1. La2O3 (lanthanum oxide) (P-3m1), A-type structure, in shear on (10-11) along [-12-10], other stresses relaxed: r2SCAN (remark: the indices depend on the axes' setting, which may be turned 180° about c from the usual one) minimum La–O distance at maximum stress among atoms that are neighbors in the unstrained crystal 2.37 Å, longest La-O distance at maximum stress among pairs that are neighbours in the undeformed lattice 3.53 Å